Fe2Co5Ge in Pbam | r2SCAN | volume: 11.4 Å³/atom
NpNaRb2O4 in P2/m | r2SCAN+U | energy above hull: 0.0 meV/atom | density: 5.98 g/cm³